crystal	case	method	remark	result
O vacancy plus added NH near the interface between amorphous HfO₂ and the amorphous SiO₂ beneath it	at a depth of 1.2 Å in amorphous HfO₂ from interface 1	HSE06	one site in one model; the passivant doesn't stay bonded at the defect; the defect moves or rebonds away from this site	M_tot (spin) for charge state +4 2 Bohr magnetons; peak single-atom spin from Hirshfeld population analysis, on O, in the +4 charge state 0.85 Bohr magnetons
interstitial Mg atom in a-SiOₓ (x = 1.75)	net charge 0, mean of per-cell minimum-energy sites	r²SCAN	the glass is a bond-switching model	total spin magnetic moment 0.0 Bohr magnetons
La on Al's site near the interface of amorphous Al2O3 on amorphous InGaZnO4	0.7 Å into the amorphous InGaZnO4 from interface 2, at a site bonded to 4 O	HSE06	one site in one model	M_tot (spin) for charge state 0 0.00 Bohr magnetons; nearest-neighbor distance of the La atom, to O, charge state 0 2.227 Å; IAO charge of the La atom, charge state 0 1.26 e
interstitial Ga near the a-SiO₂/a-InGaZnO₄ interface in structure model 2	0.9 Å past interface 2 into the amorphous InGaZnO₄, for q = +3 bound to 5 O, for q = +1 bound to 3 O + 1 Si	HSE06	one site in one model; its depth differs with its charge	M_tot (spin) for charge state +2 1 Bohr magnetons; nearest-neighbor distance of the Ga atom, to O, charge state +2 1.840 Å; IAO charge of the Ga atom, charge state +2 0.76 e; peak single-atom spin from Hirshfeld population analysis, on Ga, in the +2 charge state 0.34 Bohr magnetons
Si vacancy near the SiO₂/Si₀.₇₅Ge₀.₂₅(110) interface (Si₀.₇₅Ge₀.₂₅ strained to Si)	6.5 Å deep in Si₀.₇₅Ge₀.₂₅ from interface 2, site coordinated by 2 Ge and 2 Si	HSE06	one site in one model	M_tot (spin) for charge state +1 1 Bohr magnetons; shortest Si-Ge distance across the vacancy in charge state +1 2.93 Å; peak single-atom spin from Hirshfeld population analysis, on Si, in the +1 charge state 0.45 Bohr magnetons
an adatom of F on free-standing monolayer WS2 (2H) under 2% biaxial tension	-	HSE06	such sites, shapes and spins missed their lab check	overall spin moment when the charge is +1 0.0 Bohr magnetons; shortest F–S bond length, charge state +1 1.58 Å; vertical height of F above the outermost atomic layer of the monolayer, charge state +1 1.38 Å; Q_B(F) at q = +1 -0.67 e; overall spin moment when the charge is 0 1 Bohr magnetons; shortest F–S bond length, charge state 0 1.85 Å
O vacancy with 2 La in place of 2 Hf beside it near the interface of amorphous HfO2 on monolayer WS2	at a depth of 1.1 Å in amorphous HfO₂ from interface 1	HSE06+D3(BJ)	one site in one model	M_tot (spin) for charge state +2 0.00 Bohr magnetons
•As≡Ga3 dangling bond with an added F, near the interface of HfO₂ on GaAs(110)	0.9 Å into the GaAs from interface 1, its upper (110) face against HfO₂	HSE06	one site in one model; the passivant doesn't stay bonded at the defect; the defect moves or rebonds away from this site	M_tot (spin) for charge state -1 1 Bohr magnetons; nearest-neighbor distance of the F atom, to Hf, charge state -1 2.027 Å; IAO charge of the F atom, charge state -1 -0.47 e; peak single-atom spin from Hirshfeld population analysis, on As, in the -1 charge state 0.57 Bohr magnetons
defect complex of N_O and H near the interface of amorphous HfO₂ on amorphous In₃GaZn₂O₈	at a depth of 0.5 Å in amorphous In₃GaZn₂O₈ from interface 1	HSE06	one site in one model	M_tot (spin) for charge state 0 0.00 Bohr magnetons
free-standing puckered SnSe ML with Si at one Sn site	-	HSE06	such sites, shapes and spins missed their lab check	overall spin moment when the charge is 0 0.0 Bohr magnetons; shortest Si–Se bond length, charge state 0 2.41 Å; Q_B(Si) at q = 0 0.96 e
C_i near the nitrided SiO₂/4H-SiC(112̄0) interface	2.3 Å into the 4H-SiC from interface 2, bonded to 1 C + 1 N + 1 Si at charge +2, bonded to 4 Si at charge -1	HSE06	one site in one model; its depth differs with its charge	M_tot (spin) for charge state +2 0.00 Bohr magnetons; nearest-neighbor distance of the C atom, to N, charge state +2 1.326 Å; IAO charge of the C atom, charge state +2 -0.06 e
N dangling bond (backed by two Si and one Ga) near the interface of Si₃N₄ on the polar faces of GaN	1.3 Å into amorphous Si₃N₄ from interface 1 (Ga face, (0001), of GaN)	HSE06	one site in one model	M_tot (spin) for charge state +1 0.00 Bohr magnetons; nearest-neighbor distance of the N atom, to Si, charge state +1 1.728 Å; IAO charge of the N atom, charge state +1 -0.99 e
free-standing 2H-MoTe₂ monolayer containing C_Te next to V_Te in the opposite Te sublayer	-	HSE06	may be a broken-symmetry spin state; such sites, shapes and spins missed their lab check	overall spin moment when the charge is -1 1 Bohr magnetons; overall spin moment when the charge is -2 2 Bohr magnetons
interstitial oxygen near the interface between amorphous HfO₂ and the underlying amorphous Al₂O₃	inside the amorphous HfO₂ film, 5.8 Å off interface 1, +2 state bonded to 3 hafnium and 1 oxygen, -2 state bonded to 4 hafnium	HSE06	one site in one model; the defect moves or rebonds away from this site; its depth differs with its charge	M_tot (spin) for charge state -2 0.00 Bohr magnetons; nearest-neighbor distance of the O atom, to Hf, charge state -2 2.099 Å; IAO charge of the O atom, charge state -2 -0.81 e
Mg on Ga's site with added H near the interface of amorphous HfO2 on amorphous InGaZnO4	3.1 Å into the amorphous InGaZnO4 from interface 1	HSE06	one site in one model; its depth differs with its charge	M_tot (spin) for charge state +2 0.00 Bohr magnetons
regular Hf atom (as a self-trapping site) near the interface of HfO2/SiO2 on Si(001)	0.7 Å into the amorphous SiO2 from interface 2, the first interface of SiO2 with HfO2, at a site bonded to 5 O	HSE06	one site in one model	M_tot (spin) for charge state 0 0.00 Bohr magnetons
interstitial hydrogen near the interface between amorphous Al₂O₃ and the underlying amorphous Si₃N₄	site in a-Si₃N₄ at 2.3 Å from interface no. 2, bound to 1 N in the +1 state and to 1 Al plus 1 Si in the -1 state	HSE06	one site in one model	M_tot (spin) for charge state +1 0.00 Bohr magnetons; nearest-neighbor distance of the H atom, to N, charge state +1 1.023 Å; IAO charge of the H atom, charge state +1 0.32 e
oxygen vacancy (V_O) in the vicinity of the HfO₂/Ge(001) interface	0.4 Å into the amorphous HfO2 from interface 1, the upper (001) face of Ge against HfO2, at a site bonded to 2 Ge + 1 Hf	HSE06	one site in one model	M_tot (spin) for charge state -2 0.00 Bohr magnetons; d(Ge–Ge), shortest across the vacancy in the -2 charge state 3.41 Å
O vacancy with added NH near the interface of Al2O3 on Al0.25Ga0.75N(0001)	0.8 Å into amorphous Al₂O₃ from interface 1 (Ga face, (0001), of Al₀.₂₅Ga₀.₇₅N)	HSE06	one site in one model	M_tot (spin) for charge state +2 0.00 Bohr magnetons
Si(001)/SiO₂ interface, model 3	Si dangling bond (backed by three Si, a centre of the Pb family) with added S near the interface, distance from interface 1 into the Si: 0.9 Å	HSE06	one site in one model; the passivant also bonds to other atoms; its rebonding leaves an atom further out short of a bond	M_tot (spin) for charge state 0 1 Bohr magnetons; nearest-neighbor distance of the S atom, to Si, charge state 0 2.102 Å; IAO charge of the S atom, charge state 0 -0.40 e; peak single-atom spin from Hirshfeld population analysis, on Si, in the 0 charge state 0.56 Bohr magnetons
one boron atom on suspended monolayer 1H-WS₂ with a single top-side sulfur vacancy	where it lands from below	HSE06-D3(BJ) on r2SCAN+rVV10 geometries	bonds of the sheet break open	net magnetic moment 1 Bohr magnetons; calculated Γ-point energy gap E_g in a supercell with 80 sheet atoms 1.19 eV
V_O–H pair near the amorphous Al₂O₃/β-Ga₂O₃(2̄01) heterointerface	at a depth of 3.1 Å in amorphous Al₂O₃ from interface 1	HSE06	one site in one model; the passivant doesn't stay bonded at the defect; its depth differs with its charge	M_tot (spin) for charge state +3 0.00 Bohr magnetons; nearest-neighbor distance of the H atom, to O, charge state +3 0.978 Å; IAO charge of the H atom, charge state +3 0.39 e
interstitial Ge atom in a-SiOₓ (x = 1.5)	net charge 0, mean of per-cell minimum-energy sites	r²SCAN	the glass is a bond-switching model	total spin magnetic moment 0.0 Bohr magnetons
one N atom on freestanding h-BN monolayer with a 4-atom nanopore (one B and its 3 nearest neighbours missing)	activated complex for permeation	RPBE-D3(0) on r2SCAN+rVV10 geometries	bonds of the sheet break open; changing places with one of the sheet's atoms may be far easier	net magnetic moment 1 Bohr magnetons
In dangling bond (backed by two As and two O) with Si in place of the In near the interface of Al2O3 on In-terminated InAs(001)	d = 1.0 Å into InAs, measured from interface 1 (Al₂O₃ on the upper, cation-terminated (001) face of InAs)	HSE06	one site in one model; the defect moves or rebonds away from this site	M_tot (spin) for charge state 0 0.00 Bohr magnetons; nearest-neighbor distance of the Si atom, to O, charge state 0 1.683 Å; IAO charge of the Si atom, charge state 0 0.86 e
Al on Si's site near the interface of pseudomorphic Si0.75Ge0.25 on Si(001)	distance from interface 1 into Si₀.₇₅Ge₀.₂₅ = 2.1 Å, 4 bonds to Si	HSE06	one site in one model	M_tot (spin) for charge state -1 0.00 Bohr magnetons; nearest-neighbor distance of the Al atom, to Si, charge state -1 2.413 Å; IAO charge of the Al atom, charge state -1 -0.01 e
oxygen vacancy close to the interface between amorphous SiO₂ and (2̄01) β-Ga₂O₃	5.8 Å deep in the a-SiO₂ layer measured from interface 2, bonded to 2 Si	HSE06	one site in one model	M_tot (spin) for charge state 0 0.00 Bohr magnetons; d(Si–Si), shortest across the vacancy in the 0 charge state 2.54 Å
Ge vacancy near the interface of HfO₂/SiO₂ on Si₀.₇₅Ge₀.₂₅(001) pseudomorphically strained to Si	d = 7.3 Å from interface 4 on the Si₀.₇₅Ge₀.₂₅ side, lower Si₀.₇₅Ge₀.₂₅ (001) face contacting SiO₂, 1×Ge + 3×Si coordination	HSE06	one site in one model	M_tot (spin) for charge state +2 0.00 Bohr magnetons; shortest Si-Ge distance across the vacancy in charge state +2 3.00 Å
single H atom on a freestanding h-BN monolayer with one N vacancy	at the permeation transition state, relaxed defect with two inequivalent sides, one labeled upper	r2SCAN+rVV10	-	net magnetic moment 0.00 Bohr magnetons
near-interface P_In in an Al₂O₃/InP(001) stack with an In-terminated InP surface	site 0.4 Å inside InP from interface 1, where the upper (001) face of InP, terminated by cations, meets Al₂O₃, with 3 O and 2 P nearest neighbours	HSE06	one site in one model	M_tot (spin) for charge state +1 1 Bohr magnetons; nearest-neighbor distance of the P atom, to O, charge state +1 1.518 Å; IAO charge of the P atom, charge state +1 1.25 e; peak single-atom spin from Hirshfeld population analysis, on P, in the +1 charge state 0.30 Bohr magnetons
oxygen vacancy near the a-Y₂O₃/a-SiO₂ interface	4.3 Å deep in the a-Y₂O₃ layer measured from interface 1, bonded to 3 Y	HSE06	one site in one model	M_tot (spin) for charge state +1 1 Bohr magnetons; d(Y–Y), shortest across the vacancy in the +1 charge state 3.60 Å; peak single-atom spin from Hirshfeld population analysis, on Y, in the +1 charge state 0.23 Bohr magnetons
interstitial oxygen near the interface between amorphous HfO₂ and the underlying amorphous InGa₃Zn₂O₈	0.3 Å inward from interface 1 in amorphous InGa₃Zn₂O₈, bonded to 1 O + 2 Zn at q = +1 and to 2 Hf + 2 Zn at q = -2	HSE06	one site in one model	M_tot (spin) for charge state -1 1 Bohr magnetons; nearest-neighbor distance of the O atom, to Zn, charge state -1 1.997 Å; IAO charge of the O atom, charge state -1 -0.73 e; peak single-atom spin from Hirshfeld population analysis, on O, in the -1 charge state 0.69 Bohr magnetons